Within GGA-PBE, B<sub>2</sub>NP in P3m1, No. 156 is found to have a direction-averaged hole mass m<sub>h</sub> (harmonic mean) of 0.327 m₀.

Within PET-OMat-S (machine-learned potential), Ag<sub>2</sub>Ga in P-62m, No. 189 is found to have a mean atomic volume of 17.3 Å3/atom.

Fe5W3 in Im-3m was studied in GGA-PBE, where its magnetization M equals 1.12 μB/atom.

Within r²SCAN, TaNbP<sub>2</sub> in Cc, No. 9 (remark: doubtful: it includes the strain energy of another functional's geometry) is found to have a ΔE relative to the Pc configuration of 0.127 meV per atom.